First-principles data

otherwise chlorine-terminated Ge(001) 2x1 surface, reaction Br* + H* → HBr(g) (recombinative desorption) at the two atoms of one dimer (Ge-Br and Ge-H), slab model with a 2.56 nm² lateral cell; r2SCAN+rVV10 (remark: this method missed its lab check on barriers); activation barrier: 1.60 eV; reverse barrier (from the adsorbed products): 0.06 eV; overall barrier (largest rise from any state to a later one, desorption included): 2.16 eV
(2×1)-reconstructed Si(100) surface with each dimer atom capped by a single H, etch step (*Si)2(*SiH)SiF + HF(g) + H2O(g) → (*Si)2SiF2 + *SiH2 + H2O(g) (HF breaking the Si-Si dimer bond, with H2O as the proton's relay; biaxially strained by +2%), simulation box with 1.23 nm² in-plane area; RPBE//r2SCAN+rVV10 (remark: r2SCAN+rVV10 missed its lab check on barriers; a higher saddle may lie on the way; the saddle covers only part of the step); activation barrier (from the adsorbed state): 1.39 eV